Calculated properties

Within r2SCAN meta-GGA, the MgCN₂(112̄0) surface (space group R3̄m) (outermost layer MgCN₂, subsurface MgCN₂) is found to have a surface energy of 0.8 J/m2.
the Al₄IrEuSi₂(100) surface (space group P4/mmm) (outermost layer Al₂Si₂, subsurface EuIrAl₂) was studied in r2SCAN meta-GGA, where its vacuum work function equals 4.5 eV.
CeSe₂Cl₂ (space group C2/m) was studied in r2SCAN+rVV10, where its layer thickness between outermost atomic planes equals 4.33 Å, its bulk interlayer spacing equals 6.25 Å and its distance of closest approach between atoms of different layers equals 3.43 Å.
Within r2SCAN meta-GGA, the InPt₂Sr₂(110) surface (space group C2/c) (outermost layer Pt, subsurface Sr and, on the other side, outermost layer 2 Sr, subsurface Pt) is found to have a mean surface energy γ of 0.92 J/m2 and a mean tensile surface stress averaged over in-plane directions of 0.4 N/m.
Within HSE06 hybrid DFT, an yttrium dopant on a hafnium site paired with a silicon antisite on the hafnium site (Y_Hf–Si_Hf) in HfSiO₄ (space group I4₁/amd) is found to have a pair binding energy (Si_Hf (q = +1) + Y_Hf (q = -1) -> (Si_Hf–Y_Hf) (q = 0), energy released on pairing) of 0.64 eV, a pair binding energy (Si_Hf (q = 0) + Y_Hf (q = -1) -> (Si_Hf–Y_Hf) (q = -1), energy released on pairing) of 0.11 eV, a pair binding energy (Si_Hf (q = -1) + Y_Hf (q = -1) -> (Si_Hf–Y_Hf) (q = -2), energy released on pairing) of 0.07 eV and a pair binding energy (Si_Hf (q = -2) + Y_Hf (q = -1) -> (Si_Hf–Y_Hf) (q = -3), energy released on pairing) of -0.39 eV.
A vacant magnesium site (Va_Mg) in ZnMgSeS (space group R3m) was studied in r2SCAN with HSE06 band edges, where its (-/2-) double acceptor level above the valence band equals 1.45 eV and its (-/2-) double acceptor level below the conduction band equals 1.58 eV.
Within r2SCAN meta-GGA, the (10-10) surface of Y3AgAu2In3 (space group P-62m) (ending in half a plane of YAgIn over In) is found to have a surface energy of 1.3 J/m2.
Within r2SCAN+rVV10 with HSE06 band edges, a strontium dopant on a silver site (Sr_Ag) in NbAgRb₂S₄ (space group Fddd) (remark: further charges may be stable) is found to have a FWHM at 300 K of the luminescence from hole capture by a centre of charge 0 of 0.38 eV.
Within r2SCAN meta-GGA, the (10-11) surface of PdAuBi2 (space group P-3m1) (ending in half a plane of Pd over Bi) is found to have a surface energy of 0.7 J/m2.
S on F's site in SrSc2F8 (space group C2/m) (site 4g at 0 0.26 0) was studied in r2SCAN with HSE06 band edges (remark: further charges may be stable), where its FWHM at 300 K of the luminescence from hole capture by a centre of charge -1 equals 0.72 eV.
Within r2SCAN+rVV10, VPdSe₄ (space group C2/m) is found to have a layer thickness between outermost atomic planes of 2.95 Å, a bulk interlayer spacing of 5.50 Å and a distance of closest approach between atoms of different layers of 3.35 Å.
Within r2SCAN+rVV10, the (001) surface of Cu3O2(AsF6) (space group C2/m) (ending in O over 3 Cu) is found to have a vacuum work function of 5.3 eV.
A carbon dopant on an arsenic site (C_As) in Sr₄As₂O (space group I4/mmm) was studied in HSE06 hybrid DFT, where its (+/0) donor level above the valence band equals 0.53 eV, its (+/0) donor level below the conduction band equals 1.30 eV, its (0/-) acceptor level above the valence band equals 1.12 eV and its (0/-) acceptor level below the conduction band equals 0.71 eV.
Sr on Zn's site in SrZnF4 (space group I41/a) (in the growth that favours it most) was studied in r2SCAN with HSE06 band edges, where its formation energy (EF = Eg/2) equals 0.73 eV.
the Bi₄Al₂Sr₃(100) surface (space group C2/c) (outermost layer Al, subsurface Bi, from the bulk band edges) was studied in HSE06 hybrid DFT, where its ionization potential (IP) equals 3.9 eV.
orthorhombic CaVO3 (space group Pnma) was studied in r2SCAN+U, where its calculated electronic band gap equals 0.3 eV.
La on Ca's site in Ca3AlP3 (space group Pnma) (site 4c at 0.07 0.25 0.1, in the growth that favours it most) was studied in r2SCAN with HSE06 band edges, where its formation energy (EF = Eg/2) equals -0.10 eV.
Within HSE06 hybrid DFT, BiLiOS (space group Pca2₁) is found to have a calculated single-layer band gap of 2.12 eV.
the Ni₃Si(111) surface (space group Pm3̄m) (outermost layer Ni₃Si, subsurface Ni₃Si) was studied in r2SCAN meta-GGA, where its outward shift δz of outer Ni atoms with respect to mid-slab equals -0.02 Å and its outward shift δz of outer Si atoms with respect to mid-slab equals -0.01 Å.
Within r2SCAN+rVV10 with HSE06 band edges, Cr on Mg's site in AgMg2AlSe4 (space group I-42m) (in the growth that favours it most) is found to have an E_f(q = +2, EF = E_VBM) of 0.27 eV, an E_f(q = +1, EF = E_VBM) of 0.30 eV, an E_f(q = 0, EF = E_VBM) of 1.20 eV and an E_f(q = -1, EF = E_VBM) of 3.55 eV.
A zirconium antisite on the barium site (Zr_Ba) in BaZr₄P₆O₂₄ (space group R3̄) was studied in r2SCAN with HSE06 band edges (remark: further charges may be stable), where its unpaired electron number in the q = +2 state equals 0.00, its unpaired electron number in the q = +1 state equals 1, its unpaired electron number in the q = 0 state equals 2 and its unpaired electron number in the q = -1 state equals 3.
Within HSE06 hybrid DFT, the TaLi₃O₄(110) surface (space group Pmn2₁) (outermost layer Li, subsurface O and Li, from the bulk band edges) is found to have an ionization potential (IP) of 7.6 eV.
Within r2SCAN with HSE06 band edges, a zinc antisite on the sulfur site (Zn_S) in ZnSr₂S₃ (space group Pnma) (site 4c at 0.01 0.25 0.4) is found to have a free-to-bound emission linewidth at 300 K (electron capture in charge state +2) of 0.46 eV.
Within r2SCAN meta-GGA, the orthorhombic MoBi₂O₆(100) surface (outermost layer O, subsurface a half layer of O, Mo, 2 Bi, a half layer of O and 3 O) is found to have an outward shift δz of outer O atoms with respect to mid-slab of -0.30 Å.